Calculated properties

* dissociation of adsorbed RhH(PF3)4 into adsorbed Rh(PF3)4 and H on H-precovered Rh(111) (7.6 H atoms per nm²), cell cross-section 1.57 nm^2: rev-vdW-DF2 Rh-H separation at the saddle point for the dissociating bond 2.40 Å, imaginary frequency of the transition state (magnitude, rigid slab) 445 cm⁻¹, net QTAIM charge on the adsorbate in the transition state -0.40 e, ZPE difference between transition state and initial state -0.05 eV